Simulation summary

crystal & space group & case & method & remark & result \\
\hline
Al$_{4}$Ca$_{2}$CuPt$_{3}$ & No. 115 & - & HSE12 & - & mean density of states in a window of roughly ±0.4 eV centred on E$_{F}$ 0.378 states/eV per atom \\
Sc4In3AlN8 & R3m & - & r²SCAN+SOC & doubtful: it includes the strain energy of another functional's geometry & ΔE$_{f}$ -1.2 eV/atom \\
Ga$_{2}$Pt$_{2}$Zn & No. 164 & Ag incorporated on the Pt sublattice, 16.7% Ag & r2SCAN & - & mean density of states in a window of roughly ±0.4 eV centred on E$_{F}$ 0.241 states/eV per atom \\
Sb$_{5}$SeY$_{6}$ & No. 12 & neutral N interstitial, 36-atom cell, from the pure elements & PET-OMAD-S (machine-learned potential) & - & formation energy 0.0 eV \\
Au$_{5}$Sn & No. 155 & Fe incorporated on the Au sublattice (next to 9 Au and 3 Sn), 1 in 20 & AM05 & - & mean density of states in a window of roughly ±0.4 eV centred on E$_{F}$ 0.405 states/eV per atom; degree of spin polarisation around E$_{F}$ -34.09 %; cell spin magnetic moment 3.355 μ_B; maximum site-projected spin moment 2.998 μ_B \\
PdSi$_{2}$Ti$_{2}$ & No. 12 & As incorporated on the Si sublattice (next to 3 Pd, 1 Si and 5 Ti), 1 in 12 & HSE06 & - & energy of substitution 0.4 eV \\
Cu$_{3}$Sn & No. 221 & (111) surface plane, 4.4 Å film & LDA & - & WF 4.7 eV \\
Br$_{6}$Cs$_{2}$Tc & No. 225 & - & LDA & - & mean density of states in a window of roughly ±0.2 eV centred on E$_{F}$ 1.470 states/eV per atom \\
Ge$_{3}$Ti$_{5}$ & No. 193 & Pt incorporated on the Ti sublattice (8-fold site), 1 in 20 & rev-vdW-DF2 & doubtful: it includes the strain energy of another functional's geometry & energy of substitution 0.9 eV \\
BiGa$_{2}$P & No. 122 & (110) surface plane, 8.3 Å film & MGGAC & - & ionisation energy 5.1 eV \\
Ag2CuAl2 & R3m & (11-20) surface, 8.6 Å film & HISS & - & mean density of states in a window of roughly ±0.2 eV centred on E$_{F}$ 0.273 states/eV per atom \\
Ge$_{3}$Ti$_{2}$Zn & No. 38 & (110) surface plane, 7.7 Å film & HSE06 & - & theoretical VBM–CBM gap 0.0 eV \\
RuTiV$_{2}$ & No. 216 & (110) surface plane, 10.6 Å film & PBEsol & - & theoretical VBM–CBM gap 0.0 eV \\
B$_{2}$NP & No. 115 & neutral antisite P on the N sublattice, 64-atom cell & sX-LDA & - & theoretical largest eigenvalue gap in the neighborhood of the Fermi level 1.559 eV; theoretical electronic gap between occupied and empty levels 1.559 eV \\
Hf3ZrC4 & P4/mmm & (110) surface, 11.6 Å film & HSE06 & - & WF 4.2 eV \\
LiO$_{2}$V & No. 141 & neutral Li monovacancy, 32-atom cell & r2SCAN & - & mean density of states in a window of roughly ±0.4 eV centred on E$_{F}$ 0.455 states/eV per atom; degree of spin polarisation around E$_{F}$ 3.67 %; cell spin magnetic moment 0.177 μ_B; maximum site-projected spin moment 1.484 μ_B \\
AlO$_{4}$Pt & No. 109 & neutral Al monovacancy, 24-atom cell & HSE03+SOC & - & mean density of states in a window of roughly ±0.4 eV centred on E$_{F}$ 0.297 states/eV per atom \\
chalcopyrite MgSiAs2 & I-42d & Rh substituting for Mg, 1 in 16 & r2SCAN & - & cell spin magnetic moment 1 μ_B; maximum site-projected spin moment 0.452 μ_B \\
HfS$_{6}$Sn$_{2}$ & No. 162 & 2D sheet, 2 layers & HISS & - & theoretical E$_{g}$ (direct) 2.389 eV \\
Ba2Au5Ge3 & P-4m2 & neutral Au-on-Ge antisite (4-fold site), 30-atom cell, from the pure elements & r2SCAN & - & formation energy -0.4 eV \\
CrCu$_{2}$S$_{4}$ & No. 111 & 2D sheet, 3 layers & rVV10 & - & cleavage energy 0.4 J m-2 \\
AlAuNiZr & No. 164 & (10-10) surface plane, 14.7 Å film & LDA & - & WF 3.8 eV \\
CdSbTl & No. 62 & (010) surface plane, 7.4 Å film & PBEsol & doubtful: the gap is so narrow that the bands may be crossed or inverted & theoretical E$_{g}$ (direct) 0.418 eV \\
MgIn2Ru3Co6C3 & C2/m & - & r2SCAN & - & net magnetic moment μ 0.3 Bohr magnetons per atom \\
Fe$_{2}$Ge$_{3}$Sc$_{2}$SiZr$_{2}$ & No. 8 & - & MS0 & - & mean density of states in a window of roughly ±0.4 eV centred on E$_{F}$ 0.613 states/eV per atom \\
Cd$_{2}$S$_{5}$Se$_{2}$Zn$_{5}$ & No. 160 & Sb incorporated on the S sublattice (site 4 of 5), 1 in 15 & r2SCAN & - & energy of substitution 3.2 eV \\
magnesium germanium nitride & No. 14 & - & HSE06 & - & closest atom–atom distance 1.855 Å \\
Pt$_{9}$Ti$_{2}$Zn & No. 123 & Co incorporated on the Pt sublattice (site 4 of 4), 1 in 18 & PBEsol & - & lattice parameter a 3.879 Å; c 11.59 Å; average distance from the dopant site to its 12 nearest neighbors 2.697 Å; atomic volume change ΔΩ/Ω$_{0}$ -1.150 % \\
LT-GePtTi & - & Lu incorporated on the Pt sublattice, 25% Lu & RS-DDH & doubtful: the moment doesn't fit the electron count, so bands are partly filled on this k-mesh & theoretical largest eigenvalue gap in the neighborhood of the Fermi level 0.460 eV; theoretical electronic gap between occupied and empty levels 0.000 eV; cell spin magnetic moment 0.786 μ_B; maximum site-projected spin moment 0.135 μ_B \\
Ba3Ag2Sn2 & C2/m & (010) surface, 4.9 Å film & r²SCAN+SOC & - & WF 1.6 eV \\
SrMgPdGe2 & I-4m2 & (100) surface, 6.4 Å film & HSE12s & - & WF 3.6 eV \\
AuInSr & No. 62 & (010) surface plane, 9.5 Å film & r2SCAN & - & γ$_{surf}$ 0.8 J m-2 \\